DFT results

elementary step cyclo[C(CHCH)CHCHCHCH]* + O* -> cyclo[C(CHCH)CCHCHCH]* + OH* on the Ir(211) surface by harmonic transition-state theory on RPBE//rev-vdW-DF2 -> log10 of the forward rate constant in s⁻¹ at 200 °C, per site at unit coverages -7.3, log10 of the forward rate constant in s⁻¹ at 300 °C, per site at unit coverages -3.7, log10 of the forward rate constant in s⁻¹ at 400 °C, per site at unit coverages -1.2, log10 of the backward rate constant in site⁻¹ s⁻¹ at 300 °C and unit coverages -0.5
breakup of surface-bound CH3OH into adsorbed CH3 and OH fragments on the (111) face of rhodium already carrying 6.0 CO per square nanometer, in-plane cell area 1.01 nm² by harmonic transition-state theory on r2SCAN+rVV10//rev-vdW-DF2 (remark: the same calculation in rev-vdW-DF2 missed its lab check on clean surfaces' barriers; the slab's lower magnetic state isn't used) -> log10 of the forward rate constant in s⁻¹ at 200 °C -4.3, log10 of the forward rate constant in s⁻¹ at 300 °C -1.4, log10 of the forward rate constant in s⁻¹ at 400 °C 0.7, log10 of the backward rate constant in site⁻¹ s⁻¹ at 300 °C and unit coverages -2.1, log10 of the reactive uptake coefficient at 300 °C, excluding site blocking by the layer -7.4